Calculated properties

With DD-PBE0 on HSE06 geometries, we obtain for a native oxygen interstitial in monoclinic zirconia [P2_1/c] (charge +1, spin 1/2, about C1 symmetry, nucleus: O with 1 O at 1.36 Å and 3 Zr at 2.19 to 2.79 Å, part of the defect and with the most spin) (remark: this charge is never the stable one) an isotropic hyperfine interaction with the oxygen-17 nucleus of -39.3 MHz, an anisotropic ¹⁷O hyperfine coupling constant b (A∥ = a + 2b) of -101 MHz and a spin-up minus spin-down electron count in the atom's Voronoi cell of 0.543 electrons.

With DD-PBE0 on HSE06 geometries, we obtain for interstitial O in HfO2 [Pca21] (charge +1, spin 1/2, about C1 symmetry, nucleus: O with 3 Hf at 2.06 to 2.15 Å, 2.55 Å from the atom with the most spin) (remark: this charge is never the stable one; the electron may be partly the host's own) an isotropic hyperfine interaction with the oxygen-17 nucleus of -8.17 MHz, an anisotropic ¹⁷O hyperfine coupling constant b (A∥ = a + 2b) of -6.54 MHz, a quadrupolar coupling constant χ of oxygen-17 of 2.45 MHz and a spin-up minus spin-down electron count in the atom's Voronoi cell of 0.037 electrons.

With r2SCAN on HSE06 geometries, we obtain for C on N's site next to a vacancy of O in Si2N2O [Cmc21] (charge 0, spin 1/2, about C1 symmetry, nucleus: O with 2 Si at 1.63 Å, 2.89 Å from the atom with the most spin) (remark: in a test radical the isotropic part was over 25% off the all-electron value) an isotropic hyperfine interaction with the oxygen-17 nucleus of -6.56 MHz and an anisotropic ¹⁷O hyperfine coupling constant b (A∥ = a + 2b) of -2.90 MHz.

Calculations on an arsenic–hydrogen defect pair (As_Si–H_i) in quartz (silica) [P3_221] (charge +1, spin 1/2, about C1 symmetry, nucleus: O with 1 Si at 1.66 Å and 1 As at 1.73 Å, 1.73 Å from the atom with the most spin) with PBEsol on HSE06 geometries (remark: this charge is never the stable one) yield an isotropic hyperfine interaction with the oxygen-17 nucleus of -53.0 MHz, an anisotropic ¹⁷O hyperfine coupling constant b (A∥ = a + 2b) of -35.7 MHz, a quadrupolar coupling constant χ of oxygen-17 of -6.85 MHz and a spin-up minus spin-down electron count in the atom's Voronoi cell of 0.204 electrons.

Calculations on F on O's site next to a vacancy of In in bixbyite In2O3 [Ia-3] (charge -1, spin 1/2, on the In site with 6 O at a mean 2.19 Å, about C1 symmetry, nucleus: O with 3 In at 2.17 to 2.28 Å, with the most spin) with hybrid DFT (HSE06) (remark: this charge is never the stable one) yield an isotropic hyperfine interaction with the oxygen-17 nucleus of -51.5 MHz, an anisotropic ¹⁷O hyperfine coupling constant b (A∥ = a + 2b) of -132 MHz, a quadrupolar coupling constant χ of oxygen-17 of -13.5 MHz, an asymmetry of the EFG tensor of 0.08, a spin-up minus spin-down electron count in the atom's Voronoi cell of 0.904 electrons and a s-projected spin magnetization within the atom's PAW sphere of 0.013 electrons.

With hybrid DFT (HSE06), we obtain for zinc-site cobalt in wurtzite zinc oxide [P6_3mc] (charge +1, spin 2, about Cs symmetry, nucleus: O with 1 Co at 1.89 Å and 3 Zn at 2.02 to 2.03 Å, 1.89 Å from the atom with the most spin, mean of 3 alike) an isotropic hyperfine interaction with the oxygen-17 nucleus of -14.8 MHz, an anisotropic ¹⁷O hyperfine coupling constant b (A∥ = a + 2b) of -3.71 MHz, a spin-up minus spin-down electron count in the atom's Voronoi cell of 0.187 electrons, a s-projected spin magnetization within the atom's PAW sphere of 0.008 electrons and a p contribution to the site's PAW-sphere spin magnetisation of 0.157 electrons.

With hybrid DFT (HSE06), we obtain for a native gallium interstitial in InGaZnO4 (IGZO) [P2/m] (Ga and Zn ordered in rows, charge +2, spin 1/2, about Cs symmetry, nucleus: O with 1 Ga at 1.91 Å, 1 Zn at 2.08 Å and 2 In at 2.22 Å, 2.96 Å from the atom with the most spin, mean of 2 alike) (remark: this charge is never the stable one) an isotropic hyperfine interaction with the oxygen-17 nucleus of -87.9 MHz, an anisotropic ¹⁷O hyperfine coupling constant b (A∥ = a + 2b) of -12.5 MHz, a quadrupolar coupling constant χ of oxygen-17 of -2.67 MHz, an asymmetry of the EFG tensor of 0.38, a spin-up minus spin-down electron count in the atom's Voronoi cell of 0.084 electrons and a s-projected spin magnetization within the atom's PAW sphere of 0.010 electrons.

With PBEsol on HSE06 geometries, we obtain for La on Zr's site in HfZrO4 [Pc] (polar orthorhombic phase, Hf and Zr in alternate (001) planes, charge 0, spin 1/2, about C1 symmetry, nucleus: O with 1 Hf at 2.08 Å, 1 O at 2.08 Å, 1 Zr at 2.12 Å and 1 La at 2.32 Å, with the most spin) (remark: a lower, rearranged state exists) an isotropic hyperfine interaction with the oxygen-17 nucleus of -38.3 MHz, an anisotropic ¹⁷O hyperfine coupling constant b (A∥ = a + 2b) of -70.0 MHz, a quadrupolar coupling constant χ of oxygen-17 of -6.77 MHz and a spin-up minus spin-down electron count in the atom's Voronoi cell of 0.439 electrons.